Calculated properties

| crystal | case | theory | remark | electric quadrupole coupling constant C_Q of the ²H nucleus [MHz] | EFG tensor asymmetry |
|---|---|---|---|---|---|
| a-InGaZnO4 (low density, 5.53 g/cc) | H atom (of a hydroxyl; nearest O at 0.981 and 2.11 Å; its O has In at 2.19 Å (which has 6 O), In at 2.20 Å (6 O), Zn at 2.27 Å (4 O)) at interstitial H (charge +1; as a hydroxyl; nearest metals In at 2.6 Å, In at 2.6 Å, Zn at 2.8 Å, Ga at 3.0 Å and Ga at 3.0 Å) | DFT (r2SCAN) | such values missed their lab check, which had only other elements; a learned potential made the glass | 0.252 | 0.05 |